- rhombohedral Sc4Ag2ZnAl in R-3m, no. 166: hybrid DFT (HSE06) density of states within about 0.4 eV of the Fermi level 0.547 states/eV per atom
- tetragonal Ti3Sn in I4/mmm, no. 139: DFT (PBEsol) density of states within about 0.4 eV of the Fermi level 1.262 states/eV per atom
- hexagonal scandium monotelluride (ScTe) in P63/mmc, no. 194, scandium-site tin, with 25% tin: HISS density of states within about 0.4 eV of the Fermi level 0.434 states/eV per atom
- cubic AgCu4Sn in F-43m, no. 216, tin-site antimony, 1 out of 4: DFT (r2SCAN) density of states within about 0.4 eV of the Fermi level 0.336 states/eV per atom
- Heusler HfNi2Al: hybrid DFT (HSE06) density of states within about 0.4 eV of the Fermi level 0.495 states/eV per atom
- trigonal HfTa3Nb2N6 in P3m1, no. 156, neutral vacancy on the niobium sublattice (site 1 of 2), 48 atoms per supercell: DFT (PBEsol) density of states within about 0.4 eV of the Fermi level 0.271 states/eV per atom
- hexagonal Au9Ga2Bi in P6/mmm, no. 191, gallium-site zinc, 1 out of 6: vdW-DF3-opt2 density of states within about 0.4 eV of the Fermi level 0.297 states/eV per atom
- rhombohedral YTi6Sn4 in R-3m, no. 166: HSE03 density of states within about 0.4 eV of the Fermi level 0.931 states/eV per atom
- Ca4AuZn in P4/mmm, neutral Ar interstitial, 24-atom cell: hybrid DFT (HSE06) density of states within about 0.4 eV of the Fermi level 0.592 states/eV per atom
- rhombohedral Sc6BiO12 in R-3, no. 148, neutral bismuth interstitial, 38 atoms per supercell: DFT (PBEsol) (remark: doubtful: the average over energy may be far from the value at the Fermi level itself, and can even change the other way) density of states within about 0.4 eV of the Fermi level 0.074 states/eV per atom
- A15 Nb3Te, niobium-site lithium, with 16.7% lithium: DFT (r2SCAN) density of states within about 0.4 eV of the Fermi level 0.626 states/eV per atom
- rhombohedral Mg4Ag3Ge in R-3m, no. 166, neutral vacancy on the germanium sublattice, 32 atoms per supercell: DFT (LDA) density of states within about 0.4 eV of the Fermi level 0.306 states/eV per atom
- Hf3Zr4N7 in C2/m: DFT (PBEsol) density of states within about 0.4 eV of the Fermi level 0.317 states/eV per atom
- trigonal Zr3FeAl3Si2 in P31m, no. 157: DFT (r2SCAN) density of states within about 0.4 eV of the Fermi level 0.596 states/eV per atom
- tetragonal Mg9La17Y in I4mm, no. 107: DFT (PBEsol) density of states within about 0.4 eV of the Fermi level 1.193 states/eV per atom
- trigonal Ba2Mg6Ga3 in P31m, no. 157, gallium-site tin, 1 out of 9: v2-sregTM density of states within about 0.4 eV of the Fermi level 0.640 states/eV per atom